Simulation summary

crystal & system & method & remark & stable charge state q for E$_{F}$ anywhere in the In$_{0.5}$Ga$_{0.5}$As band gap [e] \\
\hline
interstitial H near the interface of Al2O3 on cation-terminated In0.5Ga0.5As(001) & 4.4 Å into the amorphous Al2O3 from interface 1, the upper cation-terminated (001) face of In0.5Ga0.5As against Al2O3, bonded to 1 O at charge +1, bonded to 1 Al at charge -1 & HISS & one site in one model; shallow levels aren't counted; its depth differs with its charge & 1 \\